Calculated properties

| crystal | symmetry | system | method | result |
|---|---|---|---|---|
| RuNb3 | P21/m | - | r2SCAN meta-GGA | volume 16.8 Å³/atom |
| cubic Ca$_2$ScAuS$_6$ | No. 225 | on the lattice of Ba2ScAuS6 | BEEF-vdW | density of states within about 0.2 eV of the Fermi level 0.694 states/eV per atom |